DFT results

* Pd₂BiO₄ (space group I4₁/a, no. 88): DFT-PBE ΔEf -0.8 eV atom⁻¹
* TiAg₃KS₄ (space group P4̄3m, no. 215): r2SCAN+rVV10 net magnetization 0.0 μB per atom
* PtNi₂P₆ (space group P2₁, no. 4): DFT (r2SCAN) atomic volume 14 A^3/atom
* Eu2SiS4 (space group Fddd): DFT-PBE ΔEf -1.5 eV atom⁻¹
* Gd6PdGa3 (space group Immm): DFT (r2SCAN) atomic volume 26 A^3/atom
* BiLa₄O₄Br (space group Imma, no. 74): DFT (r2SCAN) ΔEf -3.2 eV atom⁻¹
* MnReCl6 (space group R3): r2SCAN with spin-orbit coupling in second variation orbital magnetic moment of the most magnetic atom (r2SCAN) -0.001 μ_B
* neptunium trioxide (space group Pnma, no. 62): DFT (r2SCAN) atomic volume 17 A^3/atom
* CuAg₂NaF₆ (space group Fm3̄m, no. 225): DFT (r2SCAN) net magnetization 0.0 μB per atom
* CsAgFe2Te4 (space group P2): r2SCAN+rVV10 atomic volume 35 A^3/atom
* DyPdSn (space group P-62m): DFT-PBE crystallographic density Dx 9.76 g/cc, energy relative to competing phases -98 meV per atom, total DOS at the Fermi energy 0.37 per eV per atom
* CuFeO₅P (space group C2/c, no. 15): DFT (r2SCAN) ΔEf -1.8 eV atom⁻¹
* Be₁₆Sc₆Ge₇ (space group Fm3̄m, no. 225): DFT (r2SCAN) ΔEf -0.1 eV atom⁻¹
* KSbP₂S₆ (space group P2₁, no. 4): DFT-PBE net magnetization 0.0 μB per atom
* HgLu₂F₈ (space group Cm, no. 8), start: r²SCAN: G0W0 from r2SCAN minimum over k of Ec(k) − Ev(k) in r2SCAN-based G0W0 7.13 eV, r2SCAN-based G0W0 direct–fundamental gap difference 0.45 eV
* BeLiBr₃ (space group Cmc2₁, no. 36): DFT-PBE ΔEf -1.2 eV atom⁻¹
* Cs2FeO(AsO4) (space group C2/m): r2SCAN+U ΔEf -1.8 eV atom⁻¹
* MoFeCl₆ (space group P2, no. 3): r2SCAN+U+rVV10 ΔEf -1.1 eV atom⁻¹
* KAsTe₂ (space group C2/c, no. 15): hybrid DFT (HSE06) calculated bandgap 1.5 eV
* BiNi₂U₂ (space group P4/mbm, no. 127): DFT (r2SCAN) net magnetization 0.0 μB per atom
* gallium(II) bromide (space group Pnna, no. 52): r2SCAN+rVV10 calculated minimum direct band gap 3.14 eV
* Mn₂MgNa₂O₆ (space group R3̄, no. 148): r2SCAN+U atomic volume 11 A^3/atom
* ZnLiKTe₂ (space group I4̄m2, no. 119), start: HSE06: G0W0 from HSE06 minimum direct G0W0 band gap (HSE06 starting point) 3.16 eV, minimum direct gap minus fundamental gap (G0W0 on HSE06) 0.10 eV
* MgSiF6 (space group Fm-3m): hybrid DFT (HSE06) atomic volume 12 A^3/atom